DFT results

Q: What does r²SCAN give for an O atom (bonded to 3 In at 2.08 to 2.09 Å) in amorphous In-Ga-Zn oxide (In:Ga:Zn = 2:2:1) (defect-free, quenched sample 2) (remark: such values missed their lab check; a learned potential made the glass)?
A: The quadrupole coupling C_Q of ¹⁷O is 5.61 MHz and the field-gradient asymmetry η is 0.06.

Q: What does transition-state theory on optB88-vdW//r2SCAN+rVV10 give for the reaction [C4H10O3P]H* + Hf(MeCp)2Me(OMe) → [C4H10O3P]Hf(MeCp)2(OMe)* + CH4 (Hf(MeCp)2Me(OMe) = methoxo(methyl)bis(methylcyclopentadienyl)hafnium) at a full inhibitor layer of butylphosphonic acid (bound by BuPO3H2 → PC4H10O3* + ½ H2; 5.7 per nm²) on clean (0001) surface of ruthenium (1.57 nm² cell, gas at 10 Pa) (remark: not checked against measurements; from a constrained structure, not a true saddle; its electronic state is in doubt; the reference layer relaxed to a lower form; with estimated vibrations)?
A: The Arrhenius activation energy of the reaction from the adsorbed state (250 °C) is 6.37 eV, the log10 of the rate constant of the reaction from the adsorbed state in s⁻¹ (250 °C) is -50.9 and the log10 of the reaction probability per collision (250 °C) is -62.0.

Q: What does PBEsol give for Mg<sub>3</sub>Pt in P6<sub>3</sub>/mmc, no. 194 (r2SCAN structure)?
A: The product ρλ of resistivity and mean free path (constant mean free path, along a) is 11.2 ×10⁻¹⁶ Ω m², the product ρλ of resistivity and mean free path (constant mean free path, along c) is 10.5 ×10⁻¹⁶ Ω m² and the product ρλ of resistivity and mean free path (constant mean free path, from the conductivity's mean over directions) is 11.0 ×10⁻¹⁶ Ω m².

Task: estimate the ωB97M-V//r2SCAN+rVV10 result for the reaction SiMe2(NMe2)2 → SiMe2(NMe2)* + NMe2* (SiMe2(NMe2)2 = bis(dimethylamino)dimethylsilane) on W native oxide, modeled as a-WO<sub>3</sub> with 4.1 OH/nm² (1.46 nm² cell) (remark: r2SCAN+rVV10 missed its lab check on barriers; one patch of a glass that a learned potential made).
Answer: activation barrier (from the adsorbed state) 0.77 eV and transition-state energy (relative to the separated reactants) -0.52 eV